DFT results

1. diamond cubic Si [Fd-3m], Se on Si's site next to a vacancy of Si, charge -1, spin 1/2, about Cs symmetry, nucleus: Si with 4 Si at 2.36 to 2.40 Å, 4.12 Å from the atom with the most spin, mean of 2 alike: r2SCAN on HSE06 geometries (remark: sensitive to the k-mesh; rough, as it's sensitive to the k-mesh; the isotropic part lacks core polarization) isotropic ²⁹Si hyperfine parameter A$_{iso}$ -31.1 MHz, silicon-29 dipolar hyperfine coupling constant (A∥ − A$_{iso}$)/2 -3.87 MHz
2. beta-Si3N4 [P63/m], Pt on Si's site, charge -1, spin 1/2, about C1 symmetry, nucleus: Si with 4 N at 1.66 to 1.75 Å, 3.18 Å from the atom with the most spin, mean of 2 alike: PBEsol on HSE06 geometries (remark: the isotropic part lacks core polarization) isotropic ²⁹Si hyperfine parameter A$_{iso}$ 6.64 MHz, silicon-29 dipolar hyperfine coupling constant (A∥ − A$_{iso}$)/2 -1.19 MHz